At the r²SCAN with a full core hole level, an O atom (neighbours Ga at 1.83 Å (which has 4 O), Ga at 1.87 Å (4 O), In at 2.17 Å (6 O)) in InGaZnO4 in the amorphous phase (undefected host, quenched structure no. 7, broadening width 1 eV, energies corrected to reproduce the experimental peak in ZnO) (remark: not checked against measurements; a learned potential made the glass) shows an O K-edge absorption cross section at the 1st of 2 peaks of 0.93 Mb and a X-ray absorption cross-section σ at the 2nd of 2 O K-edge peaks of 0.40 Mb.